{"compound": "bare TiN(100) slab", "system": "reaction MoCl5 → MoCl4* + Cl* at a full inhibitor layer of benzenethiol (bound by PhSH → C6H5S* + ½ H2; 2.8 per nm²), 1.78 nm² periodic slab, gas held at 10 Pa", "method": "transition-state theory on r2SCAN+rVV10", "remark": "not checked against measurements; a lower path may exist; from a constrained structure, not a true saddle; the inhibitors move aside, over an unknown barrier; the rate leaves out the wait in a deeper state, so may be far too fast; the top may be a constrained point on the way into the layer; with estimated vibrations", "log10 of the site-normalised net rate (s⁻¹) at 250 °C, parallel reactions not considered": -8.7, "log10 of the site-normalised net rate (s⁻¹) at 400 °C, parallel reactions not considered": -3.6, "log10 of the site-normalised net rate (s⁻¹) at 550 °C, parallel reactions not considered": -0.2}
{"compound": "bare (110) face of tungsten", "system": "reaction WOCl4 → WOCl4* (between the inhibitors) at a full inhibitor layer of butanethiol (bound by BuSH → C4H9S* + ½ H2; 6.1 per nm²), less one molecule per cell,, 1.48 nm² periodic slab, gas held at 10 Pa", "method": "transition-state theory on optB88-vdW//r2SCAN+rVV10", "remark": "not checked against measurements; a lower path may exist; from a constrained structure, not a true saddle; its electronic state is in doubt; the adsorbed precursor is ionized, so this holds only at about one per cell; the inhibitors move aside, over an unknown barrier; the reference layer relaxed to a lower form; the top may be a constrained point on the way into the layer; with estimated vibrations", "log10 of the site-normalised net rate (s⁻¹) at 250 °C, parallel reactions not considered": 4.1, "log10 of the site-normalised net rate (s⁻¹) at 400 °C, parallel reactions not considered": 3.4, "log10 of the site-normalised net rate (s⁻¹) at 550 °C, parallel reactions not considered": 0.5}
{"compound": "amorphous HfO2 with 6.7 OH per nm²", "system": "reaction acetone → C3H5O* + H* (as an enolate), 1.19 nm² cell, gas at 10 Pa", "method": "transition-state theory on r2SCAN+rVV10", "remark": "this method missed its lab check on sticking probabilities; a by-product's leaving isn't counted; one patch of a glass that a learned potential made; the product can fall back, so it assumes a further step that takes 1 s; with estimated vibrations", "log10 of the site-normalised net rate (s⁻¹) at 150 °C, parallel reactions not considered": -8.4, "log10 of the site-normalised net rate (s⁻¹) at 250 °C, parallel reactions not considered": -9.7, "log10 of the site-normalised net rate (s⁻¹) at 350 °C, parallel reactions not considered": -10.6, "log10 of the site-normalised net rate (s⁻¹) at 450 °C, parallel reactions not considered": -11.3}
{"compound": "bare Ru(0001)", "system": "reaction HfCl4 → HfCl4* (between the inhibitors) at a full inhibitor layer of pivalic acid (bound by tBuCOOH → C5H9O2* + ½ H2; 3.8 per nm²), less one molecule per cell,, 1.57 nm² cell, gas at 10 Pa", "method": "transition-state theory on r2SCAN+rVV10", "remark": "not checked against measurements; from a constrained structure, not a true saddle; other bonds change too; the inhibitors move aside, over an unknown barrier; the top may be a constrained point on the way into the layer; with estimated vibrations", "log10 of the site-normalised net rate (s⁻¹) at 250 °C, parallel reactions not considered": -0.5, "log10 of the site-normalised net rate (s⁻¹) at 350 °C, parallel reactions not considered": -0.4}
{"compound": "Mo native oxide, modeled as a-MoO₃ with 4.1 OH/nm²", "system": "reaction O-H* + Mo(C6H6)2 → O-Mo(C6H6)(C6H6·H)*, 1.46 nm² periodic slab, gas held at 10 Pa", "method": "transition-state theory on rev-vdW-DF2//r2SCAN+rVV10", "remark": "this method missed its lab check on sticking probabilities; a higher saddle may lie on the way; a lower path may exist; a structure isn't fully relaxed; an unconfirmed saddle; an upper limit; one patch of a glass that a learned potential made; the product can fall back, so it assumes a further step that takes 1 s; with estimated vibrations", "log10 of the site-normalised net rate (s⁻¹) at 150 °C, parallel reactions not considered": -3.4, "log10 of the site-normalised net rate (s⁻¹) at 250 °C, parallel reactions not considered": -2.6, "log10 of the site-normalised net rate (s⁻¹) at 350 °C, parallel reactions not considered": -2.0, "log10 of the site-normalised net rate (s⁻¹) at 450 °C, parallel reactions not considered": -2.2}
{"compound": "a-SiO₂ with an OH site density of 4.1 sites/nm²", "system": "reaction O-[C3H9Si]* + TiI4 → O-TiI3* + [C3H9Si]I at a full inhibitor layer of (dimethylamino)trimethylsilane (bound by SiMe3(NMe2) + H* → SiC3H9* + C2H7N; 2.8 per nm²), less one molecule per cell,, 1.45 nm² periodic slab, gas held at 10 Pa", "method": "transition-state theory on rev-vdW-DF2//r2SCAN+rVV10", "remark": "not checked against measurements; one patch of a glass that a learned potential made; the slab has a lower form; with estimated vibrations", "log10 of the site-normalised net rate (s⁻¹) at 250 °C, parallel reactions not considered": -18.2, "log10 of the site-normalised net rate (s⁻¹) at 400 °C, parallel reactions not considered": -14.4, "log10 of the site-normalised net rate (s⁻¹) at 550 °C, parallel reactions not considered": -11.9}
{"compound": "bare Cu(111)", "system": "reaction Ta(NtBu)(NMe2)3 → C10H26N4Ta* + H* (by C-H scission; Ta(NtBu)(NMe2)3 = (tert-butylimido)tris(dimethylamido)tantalum) at a full inhibitor layer of butanethiol (bound by BuSH → C4H9S* + ½ H2; 6.1 per nm²), 1.48 nm² cell, gas at 10 Pa", "method": "transition-state theory on r2SCAN+rVV10", "remark": "not checked against measurements; a surface atom is drawn up, over an unknown barrier; from a constrained structure, not a true saddle; the final products' energy is unknown; with estimated vibrations", "log10 of the site-normalised net rate (s⁻¹) at 150 °C, parallel reactions not considered": -45.6, "log10 of the site-normalised net rate (s⁻¹) at 250 °C, parallel reactions not considered": -37.8, "log10 of the site-normalised net rate (s⁻¹) at 350 °C, parallel reactions not considered": -32.5}
{"compound": "wz-CoO(0001) with 5.7 bridging OH nm⁻², as a model of the native oxide on cobalt", "system": "reaction O-H* + Ru(tmm)(CO)3 → O-Ru(CO)3(tmm·H)* (Ru(tmm)(CO)3 = tricarbonyl(trimethylenemethane)ruthenium) at a full inhibitor layer of aniline (bound by aniline + OH* → C6H6N* + H2O; 3.6 per nm²), less one molecule per cell,, 1.40 nm² periodic slab, gas held at 10 Pa", "method": "transition-state theory on optB88-vdW//r2SCAN+rVV10", "remark": "not checked against measurements; a higher saddle may lie on the way; an unconfirmed saddle; other bonds change too; the product can fall back, so it assumes a further step that takes 1 s; this method nearly closes the oxide's gap; with estimated vibrations", "log10 of the site-normalised net rate (s⁻¹) at 150 °C, parallel reactions not considered": -10.9, "log10 of the site-normalised net rate (s⁻¹) at 250 °C, parallel reactions not considered": -11.5, "log10 of the site-normalised net rate (s⁻¹) at 350 °C, parallel reactions not considered": -11.8}